First-principles data

La$_{3}$MnON$_{4}$ (space group I4/mcm, no. 140)
functional: DFT-HSE06
theoretical energy gap: 1.2 eV

Na$_{8}$CaPd (space group Cmcm, no. 63)
functional: DFT-r2SCAN
theoretical energy gap: 0.0 eV